DFT results

According to r2SCAN, Sm6RuO12 (R-3) has a density of 7.22 g/cm³ and an energy above competing phases of 30 meV/atom.

At the r2SCAN level, MnFe2B4 (Immm) shows a density of 6.28 g/cm³, an energy above competing phases of 29 meV/atom, a cohesive energy of 5.59 eV/atom and a states at Fermi level of 0.25 per eV per atom.

According to r²SCAN+rVV10, Hf₂CaBaO₆ (I4mm) has a density of 7.41 g/cm³, an energy above competing phases of 82 meV/atom and a cohesive energy of 7.13 eV/atom.

At the r2SCAN level, Sb₂O₉S₂ (P4₁2₁2) shows a density of 3.90 g/cm³, an energy above competing phases of -9 meV/atom and a cohesive energy of 4.22 eV/atom.

At the r²SCANh level, pyrochlore Sn₂Tb₂O₇ shows a density of 7.90 g/cm³ and an energy above competing phases of -84 meV/atom.

According to r²SCAN+rVV10, Sn₃Te (P4/mmm) has a density of 6.81 g/cm³, an energy above competing phases of 67 meV/atom, a cohesive energy of 3.30 eV/atom and a states at Fermi level of 0.37 per eV per atom.

According to HSE06, CuHo₂S (Cmcm) has a density of 8.37 g/cm³ and an energy above competing phases of -20 meV/atom.

According to r2SCAN, Ta2W5 (R-3m) has a density of 18.56 g/cm³, an energy above competing phases of 3 meV/atom, a cohesive energy of 8.06 eV/atom and a states at Fermi level of 0.35 per eV per atom.

According to r2SCAN, SnRh (P2₁3) has a density of 10.75 g/cm³, an energy above competing phases of 27 meV/atom, a cohesive energy of 4.81 eV/atom and a states at Fermi level of 0.22 per eV per atom.

According to r²SCAN+U+rVV10, CuRa₂O₂Cl (R-3m) has a density of 6.04 g/cm³ and an energy above competing phases of -25 meV/atom.

At the r2SCAN level, In₃Te₂ (R-3m) shows a density of 6.44 g/cm³, an energy above competing phases of 39 meV/atom, a cohesive energy of 2.69 eV/atom and a states at Fermi level of 0.34 per eV per atom.

At the r2SCAN level, TaSi (Pnma) shows a density of 11.45 g/cm³, an energy above competing phases of 150 meV/atom, a cohesive energy of 6.74 eV/atom and a states at Fermi level of 0.47 per eV per atom.

According to r²SCAN+rVV10, AuPt (R-3m) has a density of 20.25 g/cm³, an energy above competing phases of 23 meV/atom, a cohesive energy of 4.94 eV/atom and a states at Fermi level of 0.47 per eV per atom.

At the r²SCAN+U level, Na2FeAlSi4O12 (C2) shows a density of 3.46 g/cm³ and an energy above competing phases of 1 meV/atom.

At the PBEsol level, SrS₂C₂N₂ (C2/c) shows a density of 2.60 g/cm³ and an energy above competing phases of 189 meV/atom.

According to r2SCAN, NaAlO2 (Pna21) has a density of 2.77 g/cm³, an energy above competing phases of -107 meV/atom and a cohesive energy of 5.40 eV/atom. In the lab, it shows a density of 2.74 g/cm³ (β).

According to r²SCAN+D4, As₄Te₃Se₃ (R3m) has a density of 5.91 g/cm³ and an energy above competing phases of 19 meV/atom.

According to r2SCAN, LaBiAl2O6 (Imm2) has a density of 7.52 g/cm³, an energy above competing phases of 34 meV/atom and a cohesive energy of 5.98 eV/atom.

At the r2SCAN level, NbSi (Cmcm) shows a density of 6.55 g/cm³, an energy above competing phases of 41 meV/atom, a cohesive energy of 6.16 eV/atom and a states at Fermi level of 0.51 per eV per atom.

At the r2SCAN level, Y₆N₅F (C2/m) shows a density of 5.86 g/cm³, an energy above competing phases of 17 meV/atom, a cohesive energy of 6.24 eV/atom and a states at Fermi level of 0.21 per eV per atom.

According to r2SCAN, Ag₃Y₂ (I4/mmm) has a density of 7.45 g/cm³, an energy above competing phases of 18 meV/atom, a cohesive energy of 3.67 eV/atom and a states at Fermi level of 0.63 per eV per atom.

At the PBEsol level, Sc₄O (Cmce) shows a density of 3.48 g/cm³, an energy above competing phases of 43 meV/atom and a states at Fermi level of 1.37 per eV per atom.

According to r2SCAN, In₃AgZr₄ (I4/mmm) has a density of 7.94 g/cm³, an energy above competing phases of 25 meV/atom, a cohesive energy of 4.43 eV/atom and a states at Fermi level of 0.84 per eV per atom.

According to r2SCAN, AlGa₃Ti₂ (I-4m2) has a density of 5.97 g/cm³, an energy above competing phases of 2 meV/atom, a cohesive energy of 4.06 eV/atom and a states at Fermi level of 0.29 per eV per atom.

At the r²SCAN+rVV10 level, BiLaO₃ (R3c) shows a density of 7.93 g/cm³, an energy above competing phases of 76 meV/atom and a cohesive energy of 5.57 eV/atom.

At the r2SCAN level, Cu3Zn2Al (Cmmm) shows a density of 7.68 g/cm³, an energy above competing phases of 10 meV/atom, a cohesive energy of 3.20 eV/atom and a states at Fermi level of 0.19 per eV per atom.

According to r2SCAN, NiCa₂O₄ (I4/mmm) has a density of 4.27 g/cm³, an energy above competing phases of 65 meV/atom, a cohesive energy of 5.12 eV/atom and a states at Fermi level of 0.45 per eV per atom.

At the r2SCAN level, MgGaF5 (C2/c) shows a density of 3.80 g/cm³, an energy above competing phases of 66 meV/atom and a cohesive energy of 4.51 eV/atom.

According to r²SCAN+rVV10, Y₃Ge₄ (Cmcm) has a density of 6.03 g/cm³, an energy above competing phases of -1 meV/atom, a cohesive energy of 5.09 eV/atom and a states at Fermi level of 0.28 per eV per atom.

At the r2SCAN level, PrNiSb (P63/mmc) shows a density of 7.70 g/cm³, an energy above competing phases of 51 meV/atom and a states at Fermi level of 0.44 per eV per atom.

At the r²SCAN+U level, CrGaMgO₄ (P4₁22) shows a density of 4.93 g/cm³ and an energy above competing phases of -10 meV/atom.

According to r2SCAN, Ga₃ZnPr (I4mm) has a density of 7.11 g/cm³, an energy above competing phases of 3 meV/atom and a states at Fermi level of 0.20 per eV per atom.